Computed values

Compound; Symmetry; Case; Functional; Result; measured
Na4ZnP2; R-3m; -; G₀W₀@r2SCAN, with spin-orbit coupling where it matters, averaged at 300 K, over all directions; mean G₀W₀ electron effective mass 0.23 mₑ; -
Cs2RbVTe3Se; Pmn21, #31; -; r2SCAN+rVV10; total magnetic moment per atom 0.0 μB/atom; -
K2GeH2; P-1; wavelength: 555, thickness: 200; r²SCAN; "minimum principal-axis plasma energy ħω_p,min 1.20 eV; E_p,mid/E_p,max of the three principal plasma energies 0.76; spectral width of the transparent region above the lowest plasmon frequency 0.92 eV; 555 nm reflectivity 8 %; Q_LSP (−ε′/ε″) at 555 nm 0.00; CIELAB L* 35"; -
Ni4SiO7; P63; -; r2SCAN+U; "G 84 GPa; E-modulus 215 GPa"; -
TlCuTeS3; P213, #198; -; r2SCAN+rVV10; "calculated density 4.79 g/cc; ΔE vs. competing phases 82 meV atom⁻¹; cohesion energy 3.20 eV/atom"; -
Zr4BeB7; P-6m2, #187; -; r²SCAN; "calculated density 5.87 g/cc; ΔE vs. competing phases 5 meV atom⁻¹; cohesion energy 6.79 eV/atom; density of states at the Fermi energy 0.16 per eV per atom"; -
BeSiO3; Cc, #9; temperature: 300; r²SCAN; "κ_L along the highest-κ direction at 300 K (r2SCAN, BTE) 33.89 W/m-K; isotope-pure κ_ph at T = 300 K, averaged over directions (BTE, r2SCAN) 27.91 W/m-K; four-phonon contribution to the total scattering rate of heat-carrying phonons at 300 K (BTE, r2SCAN) 7.5 %; mean free path above which phonons carry half of the heat at 300 K (Boltzmann transport, r²SCAN) 73.9 nm; BTE-calculated LTC along the a axis at 300 K using r2SCAN 28.56 W/m-K; component of the lattice thermal conductivity tensor along b at 300 K (DFT-r2SCAN, BTE) 24.07 W/m-K"; -
Li17Mg5Pd7Ge7Te4; R3m, #160; -; r2SCAN+rVV10; "resistivity–MFP product 25.6 10⁻¹⁶ Ω m²; minimum ρλ over the transport axes 17.1 10⁻¹⁶ Ω m²; transport spin polarization (negative if minority spins dominate) 0.00 %"; -
ScRhSe; F-43m, #216; -; HSE06; calculated bandgap 0.0 eV; -
Ni15Zn4As; P4/mmm, #123; -; r²SCAN; "hyperbolic window width ΔE 0.00 eV; CIELAB chroma 6; CIELAB L* 86; red–green coordinate a* -2; CIELAB yellow-blue coordinate b* 6; minimum principal-axis plasma energy ħω_p,min 2.88 eV"; -
ScHS; P213, #198; -; r²SCAN; average volume per atom 15 Å³/atom; -
Na2Sn2S3; Cm, #8; -; r²SCAN; bulk modulus B_0 22 GPa; -
KNa8V3O3S9; Cc, #9; -; PBEsol; ΔE vs. competing phases 8 meV atom⁻¹; -
Cu2InSeS2; Cc; -; r²SCAN; formation energy from the elements -0.5 eV/atom; -
CuMg5O6; Pmma, #51; temperature: 300; HSE06; "4-phonon scattering normalised by total scattering for heat-transporting modes at 300 K (phonon Boltzmann equation, HSE06 hybrid DFT) 5.9 %; mean free path above which phonons carry half of the heat at 300 K (Boltzmann transport, HSE06) 95.6 nm; HSE06 isotope effect P = κ_pure/κ_nat − 1 on the lattice thermal conductivity at 300 K 4.1 %"; -
Hg2In4Pb3; P-3m1; (01-13) surface; r²SCAN; surface energy γ 0.3 J/m^2; -
Li3Nb4Ru3RhGe4; P-43m, #215; temperature: 300; Boltzmann equation in PET-MAD, on a structure that the potential relaxed and DFT didn't; "relative weight of the Wigner coherence term in κ_lat at 300 K (BTE with an ML interatomic potential) 3.43 %; proportion of heat-carrying phonon scattering due to 4-phonon interactions at 300 K (Peierls-Boltzmann equation, machine-learning force field) 5.3 %; mean free path above which phonons carry half of the heat at 300 K (Boltzmann transport, machine-learned potential) 41.4 nm; κ_lat (a axis, 300 K, MLIP-BTE) 10.93 W/m-K; phononic thermal conductivity κ_ph parallel to the crystallographic b axis at 300 K from the BTE with a machine learning potential (MLP) 10.93 W/m-K; κ_L along c at 300 K (MLIP-BTE) 10.93 W/m-K"; -
HfCo5; R32; -; a learned potential, on a structure that the potential relaxed and DFT didn't; "volume after relaxation with a machine-learning interatomic potential instead of DFT 12.34 Å³/atom; formation energy from a machine-learning potential on its own relaxed structure without DFT relaxation -0.147 eV/atom; ΔE_MLIP vs. competing phases (MLIP-relaxed, not DFT-relaxed) 47 meV atom⁻¹"; -
Zr6MoCl12; R-3, #148; -; r²SCAN; total magnetic moment per atom 0.0 μB/atom; -
Sc2InS4 (2 0 -1) surface; C2/m, #12; -; r²SCAN; surface energy γ 0.3 J/m^2; -
Be2AlPSe2 (1 0 0) surface; Cmc21, #36; -; r²SCAN; ionization energy 6.0 eV; -
SnGeS2; P21/m, #11; -; r2SCAN+rVV10; bulk modulus B_0 32 GPa; -
Na2AgPS4; P21; -; r2SCAN with the gap of HSE06, with independent particles; "film k at 193 nm 1.10; film refractive index at 193 nm 2.24"; -
β-dibarium titanate; -; temperature: 300; Boltzmann equation in PET-MAD, on a structure that the potential relaxed and DFT didn't; "relative weight of the Wigner coherence term in κ_lat at 300 K (BTE with an ML interatomic potential) 32.07 %; proportion of heat-carrying phonon scattering due to 4-phonon interactions at 300 K (Peierls-Boltzmann equation, machine-learning force field) 10.9 %; mean free path above which phonons carry half of the heat at 300 K (Boltzmann transport, machine-learned potential) 8.0 nm; κ_lat (a axis, 300 K, MLIP-BTE) 1.12 W/m-K; phononic thermal conductivity κ_ph parallel to the crystallographic b axis at 300 K from the BTE with a machine learning potential (MLP) 1.45 W/m-K; κ_L along c at 300 K (MLIP-BTE) 1.08 W/m-K"; -
Na2AuP; Cmcm; temperature: 600, bands: hse06, carriers: electrons, doping: 19; AMSET without the carriers' screening of phonons (r2SCAN's bands fitted to HSE06's, with spin-orbit coupling); "AMSET-predicted Seebeck coefficient α at 600 K for 10¹⁹ cm⁻³ electron doping -274 μV K⁻¹; AMSET-calculated power factor (PF) at 600 K, maximised over electron concentration 13.8 μW/(cm K²); peak n-type thermoelectric power factor S²σ at 600 K along the most favorable axis, from AMSET 33.1 μW/(cm K²); AMSET n-type PF_best/PF_worst at 600 K and the optimal doping for the best axis 9.3; zT_max (n-type, 600 K, assumed κ_lat) 0.53"; -
GaAs5; Pna21; -; r2SCAN+rVV10; total magnetic moment per atom 0.0 μB/atom; -
SeO2 (selenium(IV) oxide); P41212, #92; -; DD-r2SCANH with spin-orbit coupling; calculated bandgap 4.5 eV; -
TiSn3O8; Pc, #7; start: r²SCAN, carriers: electrons; G₀W₀@r2SCAN, with spin-orbit coupling where it matters, at 300 K; conduction-band density of states mass from G₀W₀ 0.49 mₑ; -
MgHf(BO3)2; R-3; -; r2SCAN+rVV10; bulk modulus B_0 157 GPa; -
K2SeS4; P41212, #92; -; r²SCAN; formation energy from the elements -0.7 eV/atom; -
HfOSe; P213, #198; -; DD-RSH-CAM with spin-orbit coupling; calculated bandgap 3.4 eV; -
GeO2 (germanium oxide); P321, #150; -; HSE06; calculated bandgap 3.7 eV; GeO2 (amorphous): optical gap = 5.63 eV